{"formula": "SnAu₂F₈", "sg": "P-1, #2", "xc": "SevenNet-l3i5+D3(BJ) (machine-learned potential)", "mean atomic volume [Å³ per atom]": 15.8}
{"formula": "RhCo₃N", "sg": "Pm-3m, #221", "case": "neutral N vacancy (VN), periodic cell with 40 atoms", "xc": "TASK", "remark": "doubtful", "cell spin magnetic moment [Bohr magnetons]": 54.47}
{"formula": "TaNb₂C₃(100) slab", "sg": "P4/nmm, #129", "case": "4.7 Å thick film", "xc": "optB88-vdW", "electron work function [eV]": 4.41}
{"formula": "ScRh₃C", "sg": "Pm-3m, #221", "xc": "rev-vdW-DF2", "calculated HOMO-LUMO energy gap ΔEHL [eV]": 0.000}
{"formula": "SrScCuTe₃", "sg": "Cmcm, #63", "xc": "r²SCAN+rVV10", "CBM effective mass [m0]": 0.62}
{"formula": "SrPdNiGa₅(010) slab", "sg": "Imm2, #44", "case": "17.8 Å thick film", "xc": "LDA", "calculated energy gap [eV]": 0.00}
{"formula": "Mg₄Au₃Ga", "sg": "P4/mmm, #123", "xc": "PET-OMat-S (machine-learned potential)", "lowest zone-center optical phonon frequency (negative if imaginary) [1/cm]": 44.45}
{"formula": "EuTiO₃Cl(110) slab", "sg": "C2/m, #12", "case": "10.7 Å thick film", "xc": "PBEsol", "γ_surf [J/m2]": 0.73}
{"formula": "Ti2Se3", "sg": "R-3c", "case": "(10-11) surface, 5.2 Å film", "xc": "optPBE-vdW", "electron affinity [eV]": 4.86}
{"formula": "SbVO4", "sg": "I41md", "case": "neutral V-on-Sb antisite, 24-atom cell", "xc": "vdW-DF-cx", "cell spin magnetic moment [Bohr magnetons]": 7.985, "largest local magnetic moment (spin contribution) [Bohr magnetons]": 1.676}
{"formula": "moissanite-6H (SiC)", "case": "Cu incorporated on the Si sublattice (CuSi) (site 1 of 3), 1/24 substitution", "xc": "GAM", "largest local magnetic moment (spin contribution) [Bohr magnetons]": 0.209}
{"formula": "Mn₂Ta₂O₇(010) slab", "sg": "C2/m, #12", "case": "8.9 Å thick film", "xc": "r²SCAN", "remark": "not the ground state", "ionization energy [eV]": 5.53}